1. adsorbate-free Ir(111), Mo atom (in Cl4Mo; bonded to 4 Cl, and to 2 Ir of the surface) of the adsorbed product of the step MoCl5 → MoCl4* + Cl*, coverage 0.98 per nm²: PBEsol ΔSCF on r2SCAN+rVV10 geometries (remark: not checked against measurements; the product may have lower forms; about the mean of a spin-split line; less sure for a transition metal in a compound) Mo 3d5/2 core-level shift vs. Mo bonded to 6 C in gaseous molybdenum hexacarbonyl (adsorbate-free surface work function added) -0.45 eV
2. amorphous SiO2 bearing 4.1 OH groups per square nanometer, Mo atom (bonded to 5 Cl, and to O of the surface) of intact adsorbed MoCl5, coverage 0.69 per nm²: HSE06 ΔSCF on r2SCAN+rVV10 geometries (remark: not checked against measurements; one small patch, and a learned potential made the glass; the surface is metastable, as it has a lower form; about the mean of a spin-split line; less sure for a transition metal in a compound) Mo 3d5/2 binding energy shift referenced to Mo bonded to 6 C in gaseous molybdenum hexacarbonyl 4.41 eV